Simulation summary

DFT-r2SCAN run on Ti3Be7Si2 [R3m] finished: highest magnetic moment on any atom = 0.29 Bohr magnetons, net magnetization = 0.00 T, abs((N_↑ − N_↓)/(N_↑ + N_↓)) at E_F = 0.00 %, energy by which FM order is favored over the best competing order = -7.2 meV per magnetic atom
DFT-r2SCAN run on MoTc6Co [P-6m2] finished: highest magnetic moment on any atom = 1.02 Bohr magnetons, net magnetization = 0.00 T, abs((N_↑ − N_↓)/(N_↑ + N_↓)) at E_F = 0.00 %, energy by which FM order is favored over the best competing order = -9.2 meV per magnetic atom
DFT-r2SCAN run on VMnCo4Ge2 [R-3m] finished: highest magnetic moment on any atom = 3.38 Bohr magnetons, net magnetization = 1.00 T, abs((N_↑ − N_↓)/(N_↑ + N_↓)) at E_F = 100 %, energy by which FM order is favored over the best competing order = 42 meV per magnetic atom
DFT-r2SCAN run on Cs2Cu5NiSe6 [P-4m2] finished: highest magnetic moment on any atom = 1.02 Bohr magnetons, net magnetization = 0.00 T, abs((N_↑ − N_↓)/(N_↑ + N_↓)) at E_F = 0.00 %, energy by which FM order is favored over the best competing order = -4 meV per magnetic atom
r2SCAN+D4 run on HfI [P4/nmm] finished: highest magnetic moment on any atom = 0.30 Bohr magnetons, net magnetization = 0.00 T, abs((N_↑ − N_↓)/(N_↑ + N_↓)) at E_F = 0.00 %, energy by which FM order is favored over the best competing order = -19 meV per magnetic atom
r2SCAN+U run on MgFeF4 [Cmmm] (remark: the magnetic order is undecided) finished: highest magnetic moment on any atom = 3.48 Bohr magnetons, net magnetization = 0.00 T, energy by which FM order is favored over the best competing order = 0.0 meV per magnetic atom
DFT-r2SCAN run on Gd2HfO5 [Cmcm] finished: highest magnetic moment on any atom = 6.83 Bohr magnetons, net magnetization = 0.00 T, energy by which FM order is favored over the best competing order = -4 meV per magnetic atom
r2SCAN+U run on Sr2AgCu2V3O12 [C2/c] finished: highest magnetic moment on any atom = 0.73 Bohr magnetons, net magnetization = 0.00 T, energy by which FM order is favored over the best competing order = -7 meV per magnetic atom
DFT-r2SCAN run on Mn2FeAg2 [P4/nmm] finished: highest magnetic moment on any atom = 3.78 Bohr magnetons, net magnetization = 0.00 T, abs((N_↑ − N_↓)/(N_↑ + N_↓)) at E_F = 0.00 %, energy by which FM order is favored over the best competing order = -70 meV per magnetic atom
r2SCAN+U run on VWO5 [P4/nmm] (remark: the magnetic order is undecided) finished: highest magnetic moment on any atom = 0.64 Bohr magnetons, net magnetization = 0.13 T, abs((N_↑ − N_↓)/(N_↑ + N_↓)) at E_F = 100 %, energy by which FM order is favored over the best competing order = 1.4 meV per magnetic atom
DFT-r2SCAN run on Ti6MnFe14Si7 [R-3] finished: highest magnetic moment on any atom = 2.85 Bohr magnetons, net magnetization = 0.11 T, abs((N_↑ − N_↓)/(N_↑ + N_↓)) at E_F = 100 %, energy by which FM order is favored over the best competing order = 9 meV per magnetic atom
r2SCAN+U run on Zn5Be4Fe3Si6O24 [P1] (remark: the magnetic order is undecided) finished: highest magnetic moment on any atom = 3.33 Bohr magnetons, net magnetization = 0.11 T, energy by which FM order is favored over the best competing order = -1 meV per magnetic atom
r2SCAN+U run on Rb3MoO4 [Pnma] (remark: the magnetic order is undecided) finished: highest magnetic moment on any atom = 0.40 Bohr magnetons, net magnetization = 0.07 T, energy by which FM order is favored over the best competing order = 0.0 meV per magnetic atom
DFT-r2SCAN run on β-MnS finished: highest magnetic moment on any atom = 4.12 Bohr magnetons, net magnetization = 0.00 T, energy by which FM order is favored over the best competing order = -195 meV per magnetic atom [lab value: ordered moment 5 μB (β, zinc blende, for Mn)]
r2SCAN+U run on CaNpO4 [Cmmm] finished: highest magnetic moment on any atom = 0.95 Bohr magnetons, net magnetization = 0.00 T, energy by which FM order is favored over the best competing order = -5 meV per magnetic atom
DFT-r2SCAN run on Fe3PdN [Pm-3m] finished: highest magnetic moment on any atom = 2.70 Bohr magnetons, net magnetization = 1.80 T, abs((N_↑ − N_↓)/(N_↑ + N_↓)) at E_F = 80 %, energy by which FM order is favored over the best competing order = 115 meV per magnetic atom
DFT-r2SCAN run on CoGaV3Se8 [R3m] finished: highest magnetic moment on any atom = 2.16 Bohr magnetons, net magnetization = 0.00 T, energy by which FM order is favored over the best competing order = -11 meV per magnetic atom
DFT-r2SCAN run on Pb8MnTi7O24 [P4mm] (remark: the magnetic order is undecided) finished: highest magnetic moment on any atom = 2.31 Bohr magnetons, net magnetization = 0.07 T, energy by which FM order is favored over the best competing order = 0.0 meV per magnetic atom
DFT-r2SCAN run on Fe7Ge [Im-3m] finished: highest magnetic moment on any atom = 2.78 Bohr magnetons, net magnetization = 2.21 T, abs((N_↑ − N_↓)/(N_↑ + N_↓)) at E_F = 14 %, energy by which FM order is favored over the best competing order = 232 meV per magnetic atom
DFT-r2SCAN run on RuSb2O6 [P4_2/mnm] (remark: the magnetic order is undecided) finished: highest magnetic moment on any atom = 0.14 Bohr magnetons, net magnetization = 0.02 T, abs((N_↑ − N_↓)/(N_↑ + N_↓)) at E_F = 86 %
DFT-r2SCAN run on RhIrO4 [Cmmm] finished: highest magnetic moment on any atom = 0.18 Bohr magnetons, net magnetization = 0.00 T, abs((N_↑ − N_↓)/(N_↑ + N_↓)) at E_F = 0.00 %, energy by which FM order is favored over the best competing order = -6 meV per magnetic atom
DFT-r2SCAN run on BaFe2N2 [C2/c] finished: highest magnetic moment on any atom = 2.71 Bohr magnetons, net magnetization = 0.00 T, energy by which FM order is favored over the best competing order = -390 meV per magnetic atom
DFT-r2SCAN run on Ta3NbO6F6 [Pm] finished: highest magnetic moment on any atom = 0.36 Bohr magnetons, net magnetization = 0.00 T, abs((N_↑ − N_↓)/(N_↑ + N_↓)) at E_F = 0.00 %, energy by which FM order is favored over the best competing order = -34.9 meV per magnetic atom
DFT-r2SCAN run on L12 MnNi3 finished: highest magnetic moment on any atom = 3.54 Bohr magnetons, net magnetization = 1.45 T, abs((N_↑ − N_↓)/(N_↑ + N_↓)) at E_F = 30 %, energy by which FM order is favored over the best competing order = 92 meV per magnetic atom [lab value: ordered moment 3.2 μB (for Mn, ordered alloy), saturation magnetisation 1 T (L1_2)]